Task: estimate the r2SCAN ΔSCF on r2SCAN+rVV10 geometries result for a surface Co atom (bonded to 9 Co, and to S of the adsorbate; 0.1 Å above the adsorbate-free surface's top heavy atom; one of 2 alike) beside intact adsorbed H2S on bare Co(0001) (coverage 1.19 per nm²) (remark: at best metastable, as a reacted form is lower; about the mean of a spin-split line).
Answer: ΔE_B(Co 2p3/2) relative to the substrate line -0.10 eV, initial-state term of ΔE_B(Co 2p3/2) relative to the substrate line -0.21 eV and Co 2p3/2 XPS shift due to final-state effects, measured from the substrate's own peak 0.11 eV

Task: estimate the rev-vdW-DF2 result for the band of the bend of CH bonded to two C and W (mixed with the C-C stretch of CH bonded to two C and W; bend of CH bonded to two C and two W; the 3rd highest in wavenumber of 7 such; one mode per cell) at the reacting site after the step aniline → NHPh* + H* (aniline dissociates at a bond to H) on bare W(110) surface (1.1 nm² cell) (remark: such values missed their lab check in r2SCAN+rVV10; the product may have lower forms).
Answer: harmonic vibrational frequency 1052 cm⁻¹

Q: What does r2SCAN on r2SCAN+rVV10 geometries give for intact adsorbed ZrCp(NMe2)3 on dehydrated amorphous SiO₂ surface exposing strained silicon atoms and bearing 1.4 free OH groups per square nanometer (coverage 0.69 per nm²) (remark: one small patch, and a learned potential made the glass; the surface is metastable, as it has a lower form; partly dissociated, with a bond stretched by over 18%; at best metastable, as a reacted form is lower)?
A: The ΔE_vac (adsorbate-covered minus adsorbate-free surface) is -1.62 eV.

Q: What does RPBE ΔSCF on r2SCAN+rVV10 geometries give for an In atom (in C2H6In; bonded to 2 C, and to 2 N of the surface) of the adsorbed product of the step N-H* + InMe3 → N-InMe2* + CH4 on NH-terminated TiN(111) (1 ML of NH on the sites of the next N layer) (coverage 1.08 per nm²) (remark: its lab check passed, but had no case like this; an idealized termination; its calibration, in a metal, may not carry over; the product may have lower forms; the hole is probably overscreened in this small cell)?
A: The In 3d5/2 core-level binding energy relative to E_F (calibrated against one experimental peak) is 444.63 eV.

Task: estimate the harmonic transition-state theory on RPBE//rev-vdW-DF2 result for the reaction Rh(hfac)(CO)₂* → Rh(CF₃C(O)CC(CF₃)O)(CO)₂* + H* on Rh(111) precovered with 7.6 O per nm² (1.57 nm² cell, hfac: hexafluoroacetylacetonate) (remark: the layer rearranges into a higher form than its reference, and a lower one may exist; the layer has a lower arrangement that the search missed; the barrier may be too high, as the path starts above the reactants' lowest state; the surface itself rearranges; the search may have missed a lower arrangement of the layer; may be too fast, as any rise to the separated fragments isn't counted; the reactant is unbound in this method, so this means little).
Answer: base-10 logarithm of the forward reaction rate constant in s⁻¹ at 200 °C -21.8, base-10 logarithm of the forward reaction rate constant in s⁻¹ at 300 °C -15.8 and base-10 logarithm of the forward reaction rate constant in s⁻¹ at 400 °C -11.6

Q: What does HSE06 ΔSCF give for an O atom (bonded to 3 Al at 1.76 to 2.08 Å; 2.8 Å from the defect's centre; 5.1 Å into the amorphous Al2O3 from the interface at the Ga face (0001) of Al0.25Ga0.75N) at an O vacancy (charge 0; 3.6 Å into the amorphous Al2O3 from the interface at the Ga face (0001) of Al0.25Ga0.75N) in a stack of Al₂O₃ on (0001)-oriented Al₀.₂₅Ga₀.₇₅N (remark: atoms' shifts narrowly missed their lab check; one small model of the interface; the glass has partly ordered)?
A: The core-level shift (CLS) of O 1s from its mean binding energy inside the pristine (defect-free) amorphous Al₂O₃ is -0.72 eV.

Q: What does r2SCAN+rVV10 give for Sr,Mo-codoped polar orthorhombic ZrO₂ (Pca2₁) with 3.12% Sr and 3.12% Mo on the cation sites (stress-free, one quasi-random Zr30SrMoO64 cell, uniform polarization reversal with the polar and spacer layers swapping roles) (remark: not checked against measurements)?
A: The energy barrier to polarisation reversal, ΔE_b is 27.1 meV per formula unit, the energy of the polarization-reversed state with respect to the starting state, for a fixed dopant arrangement is 0.9 meV per formula unit and the ferroelectric polarization P_s along c, half of the total reversal 2P_s is 52.0 μC/cm2.

Task: estimate the rev-vdW-DF2//r2SCAN+rVV10 result for the etch step SF6(g) → 2 F (each on 2 Ru) + SF4 (on 1 Ru), where the SF4 is held only through its F, with no bond from its S to the surface (SF6 breaking its S-F bond) on bare Ru(10-10) surface (0.92 nm² cell) (remark: not checked against measurements; its electronic state is in doubt; r2SCAN+rVV10's magnetism here may be an artefact).
Answer: ΔE_ads before reaction (negative if bound) -0.20 eV and reaction energy from the separated reactants to the product -3.38 eV

Task: estimate the r2SCAN+rVV10//rev-vdW-DF2 result for the reaction Al(C2H5)2(acac)* → Al(C2H5)(acac)* + C2H5* on Al/Ru-terminated RuAl(110) (acac: acetylacetonate) (remark: the same calculation in rev-vdW-DF2 missed its lab check; the slab's lower magnetic state isn't used).
Answer: activation energy from the adsorbed reactant 0.10 eV and E_a,app (from the gas-phase reactant) -2.71 eV

Task: estimate the HSE06-D3(BJ)//r2SCAN+rVV10 result for the reaction O-H* + Si(NMe2)4 → O-Si(NMe2)3* + HNMe2 (first ligand exchange) on hydroxylated α-Al₂O₃(0001), with 15.3 bridging OH per nm² (1.37 nm² cell).
Answer: theoretical initial band gap E_g of the thin slab with its surface states 5.60 eV, slab HOMO energy vs. vacuum before reaction -6.36 eV, lowest unoccupied orbital energy of the unreacted slab on the vacuum scale -0.76 eV, theoretical E_LUMO − E_HOMO of the thin slab in the TS configuration (surface states counted) 4.07 eV, theoretical HOMO–LUMO gap of the thin slab after reaction (including surface states, any gaseous by-product removed) 4.55 eV and highest occupied orbital energy E_HOMO of the reacted slab (vacuum level at zero, any gaseous product desorbed) -5.26 eV

Task: estimate the DFT (r2SCAN) result for an In atom (with a share of the trapped electrons; neighbours O at 2.12, 2.21 and 2.28 Å; nearest metal In at 3.28 Å; 3.05 Å from the defect) at an O vacancy holding one H (charge -1; as H on metal; the missing O was bonded to 2 In and 1 Ga; nearest metals Ga at 1.9 Å, In at 2.2 Å, In at 2.3 Å, In at 3.0 Å and In at 3.6 Å) in amorphous indium gallium oxide with an atomic In:Ga ratio of 2:1 (remark: a learned potential made the glass; it may ionize in a larger cell; metals trap two of the electrons, and in HSE06 such forms are almost never as stable as charge +1; includes a lasting rearrangement of the glass).
Answer: sphere-projected s population difference for the same atom (defective minus defect-free) 0.29

Q: What does DFT (r2SCAN) give for an O atom (bonded to 2 In, 1 Ga and 1 Zn; 3.16 Å from the defect) at an O vacancy (charge +2; the missing O was bonded to 2 In and 2 Zn; nearest metals Zn at 2.2 Å, In at 2.5 Å, Zn at 2.6 Å, In at 2.7 Å and Zn at 3.6 Å) in amorphous In-Ga-Zn oxide (In:Ga:Zn = 3:1:1) (remark: not checked against measurements; a learned potential made the glass; without the cell's charged background, about 0.2 eV higher per unit of positive charge; with the core hole its sign may differ)?
A: The O 1s binding energy shift in the initial-state approximation, relative to the O mean in the pristine film is 0.39 eV and the ΔE_B(O 1s, initial state) with respect to the same site in the defect-free cell is 0.14 eV.